Crystal & Symmetry & Case & Theory & Theoretical widest gap in the density of states around EF [eV] & Theoretical HOMO-LUMO energy gap ΔEHL [eV] & net spin magnetic moment per cell [μ_B] & Highest spin moment of any atom [μ_B] \\
\hline
Mg6NiO8 & Fm-3m & neutral Mg vacancy, 30-atom cell & HSE06 hybrid DFT & 1.779 & 0.217 & 2 & 0.430 \\